Calculated properties

formula; case; functional; remark; core-level Ga 2p3/2 binding-energy shift (relative to the substrate's own line) [eV]; initial-state part of the Ga 2p3/2 shift (relative to the substrate's own line) [eV]; final-state (screening) part of the Ga 2p3/2 shift (relative to the substrate's own line) [eV]
InGaZnO₄ (amorphous, 6.9 surface OH per nm²); "surface Ga atom (bonded to 5 O, and to Cl of the adsorbate; 1.8 Å below the adsorbate-free surface's top heavy atom) beside intact adsorbed MoO2Cl2, coverage 0.86 × 10¹⁴ cm⁻²"; r2SCAN ΔSCF on r2SCAN+rVV10 geometries; "its lab check passed, but had no case like this; one small patch, and a learned potential made the glass; the surface is metastable, as it has a lower form; partly dissociated, with a bond stretched by over 18%; at best metastable, as a reacted form is lower; a bond of the surface opens"; 0.76; 0.49; 0.27